DFT results

ωB97X-D3(BJ) run on gaseous W(CO)5(OH2)⁺, doublet, cation of: aquapentacarbonyltungsten finished: shortest W-C distance (center to ligand) = 2.039 Å, longest W-C distance (center to ligand) = 2.102 Å, W-O distance (center to ligand) = 2.230 Å, smallest C-W-C angle = 85 degrees, largest C-W-C angle = 179 degrees, smallest C-W-O angle = 90 degrees
ωB97X-D3(BJ) run on gaseous W(CO)4(N2)⁺, doublet, cation of: tetracarbonyl(dinitrogen)tungsten finished: shortest W-C distance (center to ligand) = 1.992 Å, longest W-C distance (center to ligand) = 2.098 Å, W-N distance (center to ligand) = 2.201 Å, smallest C-W-C angle = 85 degrees, largest C-W-C angle = 179 degrees, smallest C-W-N angle = 88 degrees
PBE0-D3(BJ) run on gaseous W(CO)5 finished: shortest W-C distance (centre to ligand) = 1.928 Å, longest W-C distance (centre to ligand) = 2.040 Å, intrinsic atomic orbital charge on the central W = 0.23 e, Bader charge on the central W = 1.46 e
ωB97X-D3(BJ) run on gaseous W(CO)4, name: tetracarbonyltungsten finished: shortest W-C distance (center to ligand) = 1.930 Å, longest W-C distance (center to ligand) = 2.051 Å, smallest C-W-C angle = 87 degrees, largest C-W-C angle = 174 degrees